DFT results

compound & symmetry & system & functional & remark & result \\
\hline
rutile GeO₂ & - & substitutional platinum on the germanium site, charge +1, spin 1/2, about D2h symmetry, nucleus: Ge with 6 O at 1.85 to 1.92 Å, 3.48 Å from the atom with the most spin, mean of 4 alike & HSE06 & - & CQ(⁷³Ge) 15.8 MHz; asymmetry parameter η 0.11; spin density integrated over the atom's Voronoi cell -0.002 electrons; atomic s spin population ρs (PAW sphere) -0.001 electrons; site-projected net spin of p character (PAW sphere) -0.002 electrons \\
hexagonal La2O3 & P-3m1 & Ge on La's site next to Ge on La's site, charge -1, spin 1/2, about C1 symmetry, nucleus: Ge with 3 O at 1.78 to 1.82 Å, part of the defect and with the most spin & PBEsol on HSE06 geometries & this charge is never the stable one & CQ(⁷³Ge) 15.9 MHz; spin density integrated over the atom's Voronoi cell 0.451 electrons \\
AlN & - & defect pair of substitutional germanium on the aluminum site and substitutional scandium on the aluminum site, charge 0, spin 1/2, about C1 symmetry, nucleus: Ge with 4 N at 1.89 to 1.97 Å, part of the defect and with the most spin & HSE06 & this charge is never the stable one & CQ(⁷³Ge) -16.6 MHz; asymmetry parameter η 0.61; spin density integrated over the atom's Voronoi cell 0.239 electrons; atomic s spin population ρs (PAW sphere) 0.041 electrons; site-projected net spin of p character (PAW sphere) 0.058 electrons; d contribution to the site's PAW-sphere spin magnetisation 0.025 electrons \\